DFT results

formula; method; Rh-O distance in the transition state (breaking bond) [Å]; magnitude of the transition state's imaginary frequency (rigid slab) [cm-1]; net Bader charge on the adsorbate in the transition state [e]; zero-point correction to the forward barrier [eV]
the reaction RhO(EtCp)* → Rh(EtCp)* + O* on Rh(111); rev-vdW-DF2; 2.44; 126; -0.36; -0.03